When CuBiO2 [C2/m] is calculated with r²SCAN+D3(BJ), the formation enthalpy is -0.91 eV per atom.

When the point defect La_Y in YPd7 [Fm-3m] (1 in 4) is calculated with DFT (PBEsol), the mean density of states in a window of roughly ±0.4 eV centred on E_F is 1.072 states/eV per atom.

When a (100) slab of Mg2Ru2Sn (about 10 Å thick (on the ordered crystal's own axes), with Ag for the outermost Mg) is calculated with HISS (remark: doubtful: the cells may be in different spin or electronic states, so their differences needn't come from the stated change), the magnetic moment per atom is 0.47 μB per atom.

When LaPdZnGa2 [I-4m2] is calculated with HSE06 hybrid DFT, the theoretical energy band gap is 0.00 eV.